Simulation summary

ScNi2Sb [Fm-3m] | SevenNet-0 (machine-learned potential) | heat of formation -0.6 eV per atom
SrPt2In3 [Cmcm], (110) surface, 6.7 Å film | r2SCAN+SOC (remark: doubtful) | average DOS within approximately ±0.2 eV of the Fermi level 0.479 states/eV per atom
SrPt4Ge12 [Im-3], Si substituting for Ge, 1 in 24 | r2SCAN | substitution energy E_sub -0.1 eV
Fe2CoPt9 [P4/mmm], neutral Pt-on-Fe antisite, 48-atom cell, from the pure elements | r2SCAN (remark: not the ground state) | formation energy 1.1 eV
Sc4SnC2Sb [P-6m2], neutral Sc vacancy (site 1 of 2), 32-atom cell | SOGGA11 | average DOS within approximately ±0.4 eV of the Fermi level 0.351 states/eV per atom
MgIrRhAl [F4̄3m, No. 216] | PET-OMat-S (machine-learned potential) (remark: without LO-TO splitting) | highest optical phonon frequency at Γ 343 cm-1
KLaO2 [P63/mmc], neutral K vacancy, 32-atom cell | SCAN+rVV10 | net spin magnetization integrated over the cell 1 Bohr magnetons | maximum site-projected spin moment 0.072 Bohr magnetons
lithium niobate-type magnesium titanate, (112̄0) face, t_film = 5.1 Å | MACE-MPA-0+D3(BJ) (machine-learned potential) | E_surf 1.6 J m⁻²
Sn₂Si₅CGe₆ [P1, No. 1], neutral silicon vacancy (site 2 of 3), simulation box of 42 atoms | PBEsol | theoretical occupied-unoccupied gap 0.000 eV
In₃Al₃P₅Sb [Pm, No. 6], tin at the aluminum position (site 3 of 3), 1 of 6 replaced | LDA (remark: doubtful: it includes the strain energy of another functional's geometry) | substitution energy E_sub 1.7 eV
PbCdSe₂ [R3m, No. 160], phosphorus at the selenium position (3-fold site), 1 of 14 replaced | SCAN+rVV10 (remark: doubtful: it includes the strain energy of another functional's geometry) | substitution energy E_sub 2.3 eV
BiSb₃S₂Se₂Te₂ [Pm, No. 6] | PBEsol+D3 (remark: doubtful: it includes the strain energy of another functional's geometry) | mixing energy relative to Sb₂SSeTe and Bi₂SSeTe in the Pm structure -12.02 meV per atom
Zr5TiSn2 [Pm] | r2SCAN | volumetric mass density 7.080 g/cm³ | ⟨dNN⟩ 2.993 Å | cell length a 5.682 Å | b 5.064 Å | unit cell dimension c 6.043 Å | interaxial angle β in the conventional cell 90.28 degrees
TaNiAl₂ [P4/mmm, No. 123] | PBEsol | heat of formation -0.5 eV per atom
LaCu2Al3 [P6/mmm], Ag substituting for Cu, 1 in 18 | PBEsol | substitution energy E_sub 0.2 eV
Cu₄As [I4/m, No. 87], (110) face, t_film = 4.1 Å | HSE06 | theoretical band-gap energy 0.0 eV
Zr₄SO₃H₄Br₄ [R3m, No. 160] | rev-vdW-DF2 | me* 1.62 m0
CoPbO₆At [P312, No. 149], (112̄0) face, t_film = 7.8 Å | HSE06 | net magnetization 0.1 Bohr magnetons per atom
LaFe4Al8 [C2/m], Ga substituting for Al (10-fold site), 1 in 16 | HLE17 | average DOS within approximately ±0.4 eV of the Fermi level 0.575 states/eV per atom | electron spin polarization in an energy window around EF -42.49 % | net spin magnetization integrated over the cell 15.49 Bohr magnetons | maximum site-projected spin moment 2.253 Bohr magnetons
Al₂AsSb [Pm, No. 6] | r2SCAN+D4 | theoretical largest energy gap near the Fermi level 1.039 eV | theoretical occupied-unoccupied gap 1.039 eV
CdGa₂GeO₆ [C2/c, No. 15], (001) face, t_film = 10.5 Å | LDA | electron affinity 5.8 eV
V₇Ge [I4/mmm, No. 139], neutral germanium vacancy, simulation box of 32 atoms | LDA | average DOS within approximately ±0.4 eV of the Fermi level 1.352 states/eV per atom
RaCuB₂O₅ [C2, No. 5] | PBEsol | theoretical largest energy gap near the Fermi level 1.922 eV | theoretical occupied-unoccupied gap 0.659 eV
zinc oxide [Pnma, No. 62], (001) face, t_film = 5.2 Å | r2SCAN+D3(BJ) | theoretical band-gap energy 1.9 eV; vs experiment: bulk ZnO (phase not stated): band gap = 3.37 eV (direct, bulk, approximate)
VCu₅Al₂ [Pmmm, No. 47], neutral copper antisite on the vanadium site, simulation box of 32 atoms | PBEsol | average DOS within approximately ±0.4 eV of the Fermi level 0.421 states/eV per atom | electron spin polarization in an energy window around EF 5.30 % | maximum site-projected spin moment 1.263 Bohr magnetons
indium(I) selenide [P2₁/m, No. 11] | r2SCAN | Debye temperature from elastic constants 201.8 K
BaAu [Pnma, No. 62], (100) face, t_film = 16.5 Å | r2SCAN | vacuum work function 2.1 eV
SrScCuTe3 [Cmcm], (110) surface, 8.0 Å film | r2SCAN | E_surf 0.5 J m⁻²
nickel fluoride [Cmmm, No. 65], copper at the nickel position, 1 of 8 replaced | PBEsol (remark: doubtful: it relaxed to a cell whose proportions differ from the given one's by over 8%) | theoretical largest energy gap near the Fermi level 0.666 eV | theoretical occupied-unoccupied gap 0.000 eV; vs experiment: undoped NiF2 (P42/mnm): band gap = 9.0 eV
CoNi₃Cu₂ [P4mm, No. 99] | HSE06 (remark: doubtful: the cells may be in different spin or electronic states, so their differences needn't come from the stated change) | net magnetization 0.7 Bohr magnetons per atom
ZnAl2O4 spinel [Fd-3m], C substituting for Zn, 1 in 8 | HSE06 (remark: doubtful: it includes the strain energy of another functional's geometry) | substitution energy E_sub 7.5 eV
HfTiAsP [P6₃mc, No. 186], neutral titanium self-interstitial, relative to the pure elements, supercell of 32 atoms | optB88-vdW (remark: doubtful: it includes the strain energy of another functional's geometry) | formation energy 2.2 eV